First-principles data

[PBEsol] Ca2MgSbBi [Cmc21], (010) surface, 8.7 Å film: electron affinity (EA) = 2.98 eV
[HSE12] monoclinic HfSTe [P2/m, no. 10], sheet, 1 layer: electron affinity (EA) = 4.88 eV
[MVS] CsAlSe2 [C2/c], (001) surface, 22.2 Å film: electron affinity (EA) = 1.79 eV
[r2SCAN] tetragonal NaAgIn2Te4 [I-42m, no. 121], (100) facet, 12.8 Å film: electron affinity (EA) = 4.22 eV
[r²SCAN+rVV10] tetragonal Ti2FePtSb2 [I-42d, no. 122], (110) facet, 4.3 Å film: electron affinity (EA) = 4.09 eV
[SCAN] monoclinic MgSiPAs [Cc, no. 9], (010) facet, 8.3 Å film: electron affinity (EA) = 4.26 eV
[HSE06] monoclinic Cs2BaCd2Se4 [C2/m, no. 12], (010) facet, 8.9 Å film: electron affinity (EA) = 2.52 eV
[WC] tetragonal Al2SiS [I-42d, no. 122], (110) facet, 15.7 Å film: electron affinity (EA) = 4.38 eV